Computed values

ScHBrCl in P6₃mc; r2SCAN+rVV10; energy of formation -1.7 eV per atom
Cu₂Ge₀.₄₆₇Sn₀.₅₃₃Te₃ in Imm2, statistically disordered mixed crystal; r2SCAN+rVV10; energy of formation -0.1 eV per atom
InLuO₃ in Ia3̄, statistically disordered mixed crystal; r2SCAN; energy of formation -2.8 eV per atom
Y₂GeO₅ (yttrium oxyorthogermanate) in C2/c; r2SCAN; energy of formation -3.2 eV per atom